Calculated properties

Crystal; Symmetry; Theory; Result
Zr₂Ti₃Rh; R3̄m, No. 166; r²SCAN; "magnitude of the Ti quadrupole coupling constant 10.6 MHz; highest NQR transition frequency for Ti 2.09 MHz; Rh-site Vzz 12.7 ×10²¹ V/m²; (Vxx − Vyy)/Vzz at the Rh site 0.00"
La8YMg2; C2/m; r²SCAN; "La 5d orbital occupancy per atom 2.4; band center ε_5d − EF of occupied La states -0.93 eV; La 4f orbital occupancy per atom 0.1; band center ε_4f − EF of occupied La states -0.57 eV; Y 4d orbital occupancy per atom 1.7; band center ε_4d − EF of occupied Y states -0.85 eV"